Calculated properties

Compound	Case	Method	Remark	Result
O-transfer step from adsorbed CCCHCO to the Ir(100) surface, CCCHCO* → CCHCC* + O*	-	optB88-vdW//rev-vdW-DF2	the same calculation in rev-vdW-DF2 missed its lab check	activation barrier from the adsorbed reactant 1.23 eV
the reaction SiH2I2* → SiHI2* + H* on Co/Si-terminated CoSi(100) precovered with 3.4 CO per nm²	1.17 nm² cell	optB88-vdW//rev-vdW-DF2	the same calculation in rev-vdW-DF2 missed its lab check on clean surfaces' barriers; an adsorbed state may be short-lived	activation barrier from the adsorbed reactant 0.27 eV
the reaction SiH3CH3* → CH3* + SiH3* on Ni-terminated δ-Ni2Si(100) (axes b < a < c) precovered with 5.7 Cl per nm²	1.05 nm² cell	RPBE//rev-vdW-DF2	the layer rearranges into a higher form than its reference, and a lower one may exist; the barrier may be too low, as DFT didn't follow the whole path	activation barrier from the adsorbed reactant 1.48 eV; reverse activation barrier from the separately adsorbed products 1.01 eV; energy of the transition state relative to the gas-phase reactant 0.95 eV
reaction Mo(C₆H₆)₂* → Mo(cyclo[CCHCHCHCHCH])(C₆H₆)* + H* on CO-precovered Mo(321), CO density 6.6 nm⁻²	1.67 nm² cell	RPBE//rev-vdW-DF2	a bond is so stretched that an adsorbate may be little more than its pieces; the reactant is unbound in this method, so this means little	activation barrier from the adsorbed reactant 0.76 eV
TaF(ad) → Ta(ad) + F(ad) on the Si-terminated TaSi₂(10-12) slab pre-dosed with 3.9 Cl per nm²	1.53 nm² cell	optB88-vdW//rev-vdW-DF2	the same calculation in rev-vdW-DF2 missed its lab check on clean surfaces' barriers	activation barrier from the adsorbed reactant 1.34 eV; energy of the transition state less that on the clean surface, both relative to the gas 0.15 eV
the reaction Al(N(CH3)2)2(Cp)* → Al(N(CH3)2)2* + (Cp)* on Al-terminated D023-ZrAl3(110)	-	RPBE//rev-vdW-DF2	-	activation barrier from the adsorbed reactant 0.42 eV; energy of the transition state relative to the gas-phase reactant -0.68 eV
AlHI(a) → AlI(a) + H(a) on the Al-terminated (100) face of NiAl	-	optB88-vdW//rev-vdW-DF2	the same calculation in rev-vdW-DF2 missed its lab check	activation barrier from the adsorbed reactant 0.35 eV
Al(CH₃)₂ClF* → Al(CH₃)₂F* + Cl* on Al/Ru-terminated RuAl(110)	-	optB88-vdW//rev-vdW-DF2	the same calculation in rev-vdW-DF2 missed its lab check; an adsorbate has partly split	activation barrier from the adsorbed reactant 0.04 eV
decomposition of adsorbed Al(CH₃)₃ to adsorbed Al(CH₃)₂ and adsorbed CH₃ on Rh(211) with 5.6 preadsorbed Cl atoms per nm²	1.07 nm² cell	r2SCAN+rVV10//rev-vdW-DF2	the same calculation in rev-vdW-DF2 missed its lab check on clean surfaces' barriers; a bond is so stretched that an adsorbate may be little more than its pieces; an adsorbed state may be short-lived; it may split as it lands; the saddle has no imaginary mode on a rigid slab; the layer rearranges into a higher form than its reference, and a lower one may exist; the slab's lower magnetic state isn't used	activation barrier from the adsorbed reactant 0.06 eV
reaction Si(CH3)(N(C(CH3)(NCH3))(CH3))* → SiN(C(CH3)(NCH3))(CH3)* + CH3* on Ni(111)	-	optB88-vdW//rev-vdW-DF2	the same calculation in rev-vdW-DF2 missed its lab check	activation barrier from the adsorbed reactant 1.13 eV
reaction Al(acac)I2* → AlI2* + acac* on Al/Cu-terminated θ-CuAl2(101)	acac: acetylacetonate	r2SCAN+rVV10//rev-vdW-DF2	the same calculation in rev-vdW-DF2 missed its lab check; the path may rise further; only an estimate, as no saddle converged	activation barrier from the adsorbed reactant 0.14 eV; energy of the transition state relative to the gas-phase reactant -1.13 eV
CH₂OH* dissociation to CHOH* + H* over Si-terminated HfSi(210) (lattice constants b < c < a)	-	RPBE//rev-vdW-DF2	-	activation barrier from the adsorbed reactant 1.01 eV